First-principles data

rhombohedral AgSn2TeS3 in R-3m by HSE06 with spin–orbit coupling -> undoped conductivity over relaxation time (a, 300 K) 0.00015 ×10¹⁸ per Ω m s, undoped conductivity over relaxation time (a, 600 K) 0.058 ×10¹⁸ per Ω m s, undoped conductivity over relaxation time (a, 900 K) 0.56 ×10¹⁸ per Ω m s, undoped conductivity over relaxation time (c, 300 K) 0.00032 ×10¹⁸ per Ω m s, undoped conductivity over relaxation time (c, 600 K) 0.12 ×10¹⁸ per Ω m s, undoped conductivity over relaxation time (c, 900 K) 0.99 ×10¹⁸ per Ω m s
defect spinel Zn2Ti3O8 by DFT-r2SCAN -> highest polar longitudinal frequency 790 cm-1